Calculated properties

ωB97M-V/SMD//B3LYP-D4 with 12 explicit outer waters and a learned potential's vibrations gives the aqueous conversion of [Zr(C2H3O2)(OH)(H2O)5]²⁺ (dodecahedral, singlet, ligand bound by 2 carboxyl O) to [Zr(C2H3O2)(OH)(H2O)6]²⁺ (square antiprismatic, singlet, ligand bound by 1 carboxyl O) (balanced by liquid water; ligand, in any protonation state: acetate) (remark: not checked against measurements; unsure by about 10 kJ/mol) a change in standard Gibbs free energy at 25 °C of 14.0 kJ mol⁻¹.
PBE0-D3(BJ)/SMD//B3LYP-D4 with no outer waters gives the aqueous conversion of [Fe(C2H5O7P2)(H2O)4]⁻ (octahedral, quintet, ligand bound by 2 phosphoryl O, protonated at alcohol O and phosphoryl O) to [Fe(C2H5O7P2)(H2O)5]⁻ (octahedral, quintet, ligand bound by 1 phosphoryl O, protonated at alcohol O and phosphoryl O) (balanced by liquid water; ligand, in any protonation state: 1-hydroxyethane-1,1-diphosphonate) (remark: not checked against measurements) a change in standard Gibbs free energy at 25 °C of 10.2 kJ mol⁻¹.